| crystal | symmetry | theory | electronic DOS in a window of about ±0.2 eV centered on the Fermi energy [states/eV per atom] |
|---|---|---|---|
| Y₃As₂Bi | P-3m1 | PBEsol+U+SOC | 0.254 |